Computed values

According to RPBE, the Σ3 [1$\bar{1}$0] (55$\bar{1}$)/(117) ATGB in rocksalt TiC (remark: not checked against measurements) has an excess energy of the grain boundary per unit area of 1.736 J/m².
According to r2SCAN+rVV10, InMe3 adsorbed on bare α-quartz SiO2(0001), closed by siloxane bridges (undissociated, 0.70 molecules/nm²) (remark: not checked against measurements) has an E$_{ad}$ (negative values indicate attraction to the surface) of -0.55 eV.
According to r²SCAN, an O atom (neighbours Zn at 2.01 Å (which has 4 O), In at 2.13 Å (5 O), In at 2.15 Å (5 O), Zn at 2.16 Å (4 O); 2.31 Å from the defect) at an O vacancy (charge +2; the missing O was bonded to 2 In, 1 Ga and 1 Zn; nearest metals In at 2.3 Å, In at 2.3 Å, Zn at 2.5 Å, Ga at 2.9 Å and In at 3.3 Å) in In-Ga-Zn oxide (amorphous, 5:1:3 metal atomic ratio) (remark: not checked against measurements; a learned potential made the glass; the structure isn't a minimum in HSE06; includes a lasting rearrangement of the glass; without the cell's charged background, about 0.2 eV higher per unit of positive charge; with the core hole its sign may differ) has an O 1s binding energy shift without final-state effects, relative to the O average in the defect-free film of 0.21 eV and an initial-state contribution to the O 1s binding energy shift, referenced to the same atom with no defect present of 0.48 eV.
According to harmonic transition-state theory on optB88-vdW//rev-vdW-DF2, the surface dissociation step AlClI$_3$* + * → AlI$_3$* + Cl* on Al/Ni-terminated NiAl(110) (remark: the same calculation in rev-vdW-DF2 missed its lab check on barriers; no saddle was found on the path) has a log10 of the reverse rate constant in s⁻¹ at 300 °C, per site at unit coverages of 10.1.
According to r²SCAN, an O atom (bonded to 4 In; 3.15 Å from the defect) at interstitial H (charge +1; as a hydroxyl; nearest metals In at 2.5 Å, Ga at 2.6 Å, In at 2.7 Å, In at 2.7 Å and In at 2.8 Å) in In-Ga-Zn oxide (amorphous, 3:1:1 metal atomic ratio) (remark: such values missed their lab check; a learned potential made the glass) has an electric quadrupole coupling constant C_Q of the O-17 nucleus of 2.40 MHz and a quadrupolar asymmetry parameter η$_Q$ of 0.62.
At the PBE0-D3(BJ)/SMD//B3LYP-D4 level, the aqueous cleavage of the Si-O bond of Si(OH)-O at a corner of the cube Si8O12, whose other corners bear H (a cluster model of SiO2) by HF2⁻ (3 further explicit waters, etchant at 1 mol/L, associative path) (remark: this method missed its lab check) shows a Gibbs free energy of the reactant complex relative to the separated reactants at 25 °C of 16.5 kJ/mol, a free energy of the adduct intermediate relative to the isolated reactants at 25 °C of 22.9 kJ/mol, a ΔG(TS2, Si–O cleavage + H transfer) vs. separated reactants at 25 °C of 60.0 kJ/mol and a relative Gibbs energy of the post-reaction complex (25 °C, separated reactants as zero) of 12.2 kJ/mol.
At the PBEsol on HSE06 geometries level, N on As's site next to a vacancy of Ga in zinc-blende GaAs [F-43m] (charge -1, spin 1, about Cs symmetry, nucleus: Ga with 4 As at 2.44 to 2.47 Å, 2.44 Å from the atom with the most spin, mean of 2 alike) shows a net unpaired spin inside the atomic Voronoi polyhedron of 0.015 electrons.
According to r²SCAN, an O atom (bonded to 1 In, 2 Ga and 1 Zn; 2.68 Å from the defect) at interstitial H (charge -1; as a hydroxyl; nearest metals Ga at 2.7 Å, Zn at 2.7 Å, In at 2.9 Å, In at 2.9 Å and In at 3.1 Å) in In-Ga-Zn oxide (amorphous, 2:2:1 metal atomic ratio) (remark: not checked against measurements; a learned potential made the glass; metals trap two of the electrons, and in HSE06 such forms are almost never as stable as charge +1; without the cell's charged background, about 0.2 eV higher per unit of positive charge; with the core hole its sign may differ) has an O 1s binding energy shift without final-state effects, relative to the O average in the defect-free film of 0.40 eV and an initial-state contribution to the O 1s binding energy shift, referenced to the same atom with no defect present of 0.24 eV.
At the r2SCAN+rVV10 level, the reaction N2(g) → N2* (addition to dangling bonds; one N atom bonds to each site) at two neighbouring top atoms (bare Si and bare Si) on 4H-polytype SiC(0001) otherwise covered by H (0.98 nm² surface cell) shows a R_N–Si (product, shorter of two bonds formed) of 1.96 Å and a r(N-Si) of the longer of the two newly formed bonds in the final state of 1.96 Å.
At the ωB97M-V/SMD//B3LYP-D4 level, the aqueous cleavage of the Si-Si bond of SiH(SiH3)F-SiH3 (a cluster model of silicon) by water (3 further explicit waters, in pure water, associative path) (remark: this method missed its lab check; the change with temperature is unreliable) shows a maximum Gibbs energy rise from the reactants or any minimum to a later transition state at 80 °C of 99.6 kJ/mol, a base-10 logarithm of the per-bond Eyring rate (s⁻¹) in neat water at 80 °C of -1.9, a maximum Gibbs energy rise from the reactants or any minimum to a later transition state at 160 °C of 111.8 kJ/mol and a base-10 logarithm of the per-bond Eyring rate (s⁻¹) in neat water at 160 °C of -0.5.
According to RPBE, coherently strained Re on Mg(0001) (remark: the same calculation in r2SCAN+rVV10 missed its lab check on wetting) has a film growth energy per atom for ML 1 with unstrained bulk metal as the reference (negative sign = wetting) of 3.06 eV, an energy per atom to add ML 2, referenced to strain-free bulk metal of -0.43 eV, an energy per atom to add ML 3, referenced to strain-free bulk metal of 0.98 eV, a surface energy change Δγ at 1 ML, with the film metal referenced to its bulk of 5.43 J/m², a −E$_{ads}$ per atom for the first monolayer, relative to free atoms (positive = bound) of 3.98 eV and an E$_{buried}$ − E$_{overlayer}$ per film atom, for the first monolayer under the top substrate layer of -1.13 eV.
At the HISS level, a vacancy of Ga next to a vacancy of O in InGaZnO4 [P2/m] (with its cations ordered, on the O site with 2 Ga + 2 Zn neighbours at a mean 2.03 Å, net spin 1 μB at charge +2 and 2 μB at charge +1, in a metastable form at charge +1) (remark: one charge is never the lowest (negative U); such values missed their lab check) shows a lattice relaxation energy in charge state +2, starting from the relaxed structure of charge state +1 of 1.61 eV, a Huang-Rhys parameter for charge state +2, from the relaxed geometry of charge state +1 of 64, a ħω_eff, charge state q = +2, along the +2/+1 configuration coordinate of 23 meV, a ħω_eff, charge state q = +1, along the +2/+1 configuration coordinate of 21 meV and a FWHM at 0 K of the luminescence from hole capture by a centre of charge +1 of 0.53 eV.
At the RPBE level, a 6-atom Mo cluster on bare C54-TiSi2(001) (unreacted on the surface) (remark: the same calculation in r2SCAN+rVV10 missed its lab check; rests on an intact structure that is metastable against reacting with the surface; the thin slab distorts; the surface is metastable, as it has a lower form) shows an energy of the heaped or upright form less the flat-lying form of -0.21 eV.
At the r2SCAN+rVV10//rev-vdW-DF2 level, the elementary step CNH* → CN* + H* on the N-terminated (10$\bar{1}$1) surface of ε-phase TaN (remark: not checked against measurements) shows a reaction energy E$_{rxn}$, non-interacting separate adsorbates of -0.72 eV.
At the scalar-relativistic PBE0 level, the F + Bi system (two neutral atoms in free space) (head-on impact, CM-frame energies, lowest electronic state obtained) (remark: not checked against measurements) shows a minimum internuclear distance at a collision energy of 300 eV of 0.750 Å, a minimum internuclear distance at a collision energy of 1000 eV of 0.527 Å and a minimum internuclear distance at a collision energy of 3000 eV of 0.3573 Å.
According to B2GP-PLYP-D3(BJ)//ωB97X-D3(BJ), gaseous RuF2⁺ (quartet, cation of: ruthenium difluoride) (remark: the doublet is spin-contaminated, so the true gap may differ much) has an E$_{el}$(doublet) − E$_{el}$(quartet) of 0.51 eV.
According to HSE06 on r2SCAN geometries, an O atom (bonded to 2 Ga and 1 Zn; 3.51 Å from the defect) at interstitial H (charge -1; as a hydroxyl; nearest metals Ga at 2.4 Å, In at 2.7 Å, In at 2.8 Å, Ga at 3.1 Å and Zn at 3.4 Å) in In-Ga-Zn oxide (amorphous, 1:3:2 metal atomic ratio) (remark: such values missed their lab check; a learned potential made the glass; metals trap two of the electrons, and in HSE06 such forms are almost never as stable as charge +1) has an electric quadrupole coupling constant C_Q of the O-17 nucleus of 5.96 MHz.
According to GGA-PBEsol, the band of the bend of SiH bonded to Ge and two Si (2 modes per cell) at the reacting site before the step SiH4(g) → SiH3* + H* (at two bonded surface atoms (bare Ge and bare Ge)) on otherwise H-saturated Si(110) surface (cell area 1.3 nm²) has an intensity-weighted mean harmonic frequency of 583 1/cm.
According to ωB97M-V/SMD//B3LYP-D4, Si-F cleavage by H2O(l) in Si(OH)$_2$F-F (associative pathway in pure water, 3 extra explicit H2O) (remark: this method missed its lab check; the change with temperature is unreliable) has a maximum Gibbs energy rise from the reactants or any minimum to a later transition state at 80 °C of 56.3 kJ/mol, a base-10 logarithm of the per-bond Eyring rate (s⁻¹) in neat water at 80 °C of 4.5, a maximum Gibbs energy rise from the reactants or any minimum to a later transition state at 160 °C of 70.3 kJ/mol and a base-10 logarithm of the per-bond Eyring rate (s⁻¹) in neat water at 160 °C of 4.5.
According to r²SCAN, N migration by the vacancy mechanism in wurtzite BeO [P63mc] (path: the lowest for long-range travel within one plane, on O's site, paired with a vacancy of O, charge +1) (remark: a rival form or path lies close; not checked against measurements) has a lowest eigenvalue of the saddle-point elastic dipole tensor relative to the orientation-averaged ground state (positive for lattice expansion) of -7.3 eV, an intermediate principal value of the saddle-point elastic dipole tensor relative to the orientation-averaged ground state (positive = expansive) of 3.6 eV and a max. principal value of the migration dipole tensor, transition state minus orientational average of the ground state (> 0 for expansion) of 9.0 eV.
At the r2SCAN+rVV10 level, a surface Ru atom (bonded to H and 9 Ru, and to Si of the adsorbate; 1.2 Å below the adsorbate-free surface's top heavy atom) beside intact adsorbed SiH3(NiPr2) on O(2×2)/Ru(0001) surface with hcp-site O at 1/4 ML coverage (adsorbed at an areal density of 0.99/nm²) (remark: at best metastable, as a reacted form is lower) shows a Ru–H bond length of 1.73 Å, a shortest Ru–Ru bond length of 2.59 Å, a longest Ru-Ru bond distance of 2.72 Å and a surface–adsorbate Ru–Si bond length of 2.95 Å.
At the HSE06 ΔSCF on r2SCAN+rVV10 geometries level, a surface Hf atom (bonded to 6 O, and to O of the adsorbate; 3.2 Å below the adsorbate-free surface's top heavy atom) beside intact adsorbed SiMe3(OEt) on amorphous HfO2 with 6.7 OH per nm² (coverage 0.84 per nm²) (remark: its lab check passed, but had no case like this; one small patch, and a learned potential made the glass; its calibration, in a metal, may not carry over; less sure for a transition metal in a compound) shows a Hf 4f7/2 binding energy (referenced to the vacuum level of the adsorbate-free surface, calibrated to one measured line) of 20.84 eV.
At the HSE06 + one-dimensional multiphonon theory level, substitutional Mg on the Si site (MgSi) in β-silicon nitride [P6$_3$/m] (total magnetic moment 1 μB for q = -1 and 0 μB for q = -2) (remark: from an extrapolated curve; near or past the s-wave limit, so it only shows fast capture; such values missed their lab check badly, and real capture can be far faster) shows a hole-capture cross section of the -2 charge state at 300 K, direct multiphonon process of 2.5e-14 cm², a hole-capture cross section of the -2 charge state at 150 K, direct multiphonon process of 4.5e-14 cm², a hole-capture cross section of the -2 charge state at 450 K, direct multiphonon process of 2.1e-14 cm², a hole trapping coefficient at 300 K via direct multiphonon emission, trap charge state -2 prior to capture of 2.9e-07 cm³/s and an apparent activation energy E$_σ$ for hole capture at charge -2, from the cross-section near 300 K of -0.02 eV.
At the r2SCAN-D4/SMD//B3LYP-D4 with 12 explicit outer waters level, the formation of [Al(C$_3$H$_7$NO$_2$)(OH)(H$_2$O)$_4$]²⁺ from [Al(H$_2$O)$_6$]³⁺ and C$_3$H$_6$NO$_2$⁻ in aqueous solution with release of H$_2$O (ligand, in any protonation state: L-alaninate) (remark: the same calculation in ωB97M-V/SMD missed its lab check; the method's mean absolute error on like measurements is 1.9 log units) shows a log stability constant (log₁₀ K) at 25 °C of 6.8.
At the HSE level, ScNi4Sn [F-43m] (r2SCAN structure) shows a ⟨v$_F$⟩ of 4.49 ×10⁵ m/s.
According to transition-state theory on HSE06-D3(BJ)//r2SCAN+rVV10 with a ωB97M-V cluster correction, the reaction Si2H6(g) → SiH3* + SiH3* (dissociative adsorption) at two bonded surface atoms (bare Ge and bare Ge) on Si(110) with H termination away from the reaction site (1.25 nm² surface cell) (remark: r2SCAN+rVV10 missed its lab check on barriers) has a log10(k/s⁻¹) from the adsorbed state at 800 °C of 7.6 and a log10(k/s⁻¹) from the adsorbed state at 1000 °C of 8.2.
At the r2SCAN ΔSCF on HSE06 geometries level, a Hf atom (bonded to 7 O at 2.04 to 2.23 Å; 6.2 Å from the defect's centre; 4.0 Å into the orthorhombic Hf0.5Zr0.5O2 from the interface) at interstitial H (charge +1; 2.2 Å into the orthorhombic Hf0.5Zr0.5O2 from the interface) in a stack of amorphous SiO$_2$ with an orthorhombic Hf$_{0.5}$Zr$_{0.5}$O$_2$(100) overlayer (remark: atoms' shifts narrowly missed their lab check; one small model of the interface; the alloy is an ordered stand-in; the frozen core made Hf's shifts 21% too large in test molecules) shows a Hf 4f binding energy shift with respect to the same atom without the defect of 0.12 eV.
According to ωB97M-V without VV10//ωB97X-D3(BJ), gaseous MoCl4(OMe) (name: tetrachloro(methoxo)molybdenum) (remark: not checked against measurements) has a mean static electronic polarizability ⟨α⟩ of 18.7 Å3.
According to rev-vdW-DF2, the reaction CH3CHC(O)CCHC* + O* → CH2CHC(O)CCHC* + OH* on Mo(110) (remark: not checked against measurements) has a reaction energy E$_{rxn}$, non-interacting separate adsorbates of 0.55 eV.
At the binary-encounter-Bethe (BEB) theory on Hartree-Fock orbitals with an ωB97M-V threshold level, gaseous SiMe3(NC4H8) (name: trimethyl(pyrrolidino)silane) (remark: not checked against measurements) shows a total cross section for ionization by electron impact at 50 eV of 22.5 Å², a total cross section for ionization by electron impact at 70 eV of 23.9 Å², a total cross section for ionization by electron impact at 100 eV of 23.2 Å², a total cross section for ionization by electron impact at 200 eV of 18.3 Å², a total cross section for ionization by electron impact at 500 eV of 10.7 Å² and a total cross section for ionization by electron impact at 1000 eV of 6.44 Å².
According to r2SCAN ΔSCF, an O atom (neighbours Ga at 1.82 Å (which has 4 O), Ga at 2.02 Å (4 O), In at 2.12 Å (5 O); 2.57 Å from the defect) at interstitial H (charge -1; as H on metal; nearest metals Ga at 1.6 Å, Ga at 2.4 Å, Ga at 2.7 Å, Ga at 2.8 Å and Zn at 3.4 Å) in In-Ga-Zn oxide (amorphous, 1:2:1 metal atomic ratio) (remark: not checked against measurements; a learned potential made the glass; usually not the lowest form at this charge; without the cell's charged background, about 0.2 eV higher per unit of positive charge) has a ΔE$_B$(O 1s) with respect to the pristine-film O average of -0.15 eV.
At the scalar-relativistic r2SCAN level, an isolated pair of neutral Ba and Os atoms (lowest electronic state found, relative to the separate atoms) (remark: not checked against measurements; lacks spin-orbit coupling, which matters here) shows an E$_{int}$ at R = 1.2 Å of 126.3 eV, an E$_{int}$ at R = 1.3 Å of 78.37 eV, an E$_{int}$ at R = 1.4 Å of 48.01 eV, an E$_{int}$ at R = 1.5 Å of 28.62 eV, an E$_{int}$ at R = 1.6 Å of 16.24 eV and an E$_{int}$ at R = 1.8 Å of 3.630 eV.